compound	space group	case	theory	mean outward NN displacement Δr around the defect [Å]	largest displacement of a host atom [Å]
ordered RuP<sub>0.5</sub>Sb<sub>0.5</sub>	Pmn2<sub>1</sub>	V<sub>P</sub><sup>×</sup>, calculated in a cell of 32 atoms	DFT (PBE)	0.121	0.232
SnMgSTe	R3m	S<sub>Te</sub><sup>×</sup>, calculated in a cell of 28 atoms	r²SCAN+rVV10	-0.068	0.149